With r²SCAN ΔSCF on r²SCAN+rVV10 geometries, we obtain for a surface Hf atom (bonded to 5 O, and to O of the adsorbate; 0.9 Å below the adsorbate-free surface's top heavy atom) beside intact adsorbed EtOH on bare monoclinic-phase HfO2 (001) substrate (coverage 0.95 per nm²) (remark: its lab check passed, but had no case like this; the surface is metastable, as it has a lower form; at best metastable, as a reacted form is lower; less sure for a transition metal in a compound) a Hf 4f7/2 CLS relative to the substrate component of 0.11 eV, an initial-state term of ΔEB(Hf 4f7/2) relative to the substrate line of -0.06 eV and a core-hole screening contribution to the Hf 4f7/2 BE shift relative to the substrate signal of 0.17 eV.